DFT results

Q: What does AMSET (on r²SCAN's bands) give for CrVO4-type InPO4 (wavelength: 150, thickness: 2000, diameter: 80, bias: 5, gap: HSE06, bands: semilocal)?
A: The electron mobility (μ_e) in the PD is 49.1 cm² V⁻¹ s⁻¹ and the μ_h (photodiode) is 5.8 cm² V⁻¹ s⁻¹.

Q: What does DFT (r2SCAN) give for Y3C2 (R-3m)?
A: The computed band gap is 0.00 eV.

Task: estimate the r²SCAN+rVV10 result for W4As2Se11 (P3, #143).
Answer: total magnetic moment per atom 0.00 Bohr magnetons per atom

Task: estimate the DFT (r2SCAN) result for YbCu2Al (P63/mmc, #194).
Answer: volume per atom 17.7 A^3/atom